r2SCAN+rVV10 gives TmWO$_{3}$(PO$_{4}$) (space group P2$_{1}$) an E$_{form}$ of -2.92 eV/atom.

r2SCAN+U gives Li$_{2}$GaMoO$_{4}$ (space group P2/c) a highest magnetic moment on any atom of 1.59 Bohr magnetons, a magnetization of 0.00 T and a lowest energy among non-FM spin configurations, referenced to FM of -486 meV per magnetic atom.

r2SCAN+rVV10 gives Cs$_{2}$Te (space group Fm$\bar{3}$m) an average volume per atom of 58.0 Å³/atom.

r2SCAN predicts that Mo$_{3}$Mn (space group P4/mmm) has a modulus of rigidity (G) of 84 GPa and an elastic modulus (E) of 219 GPa.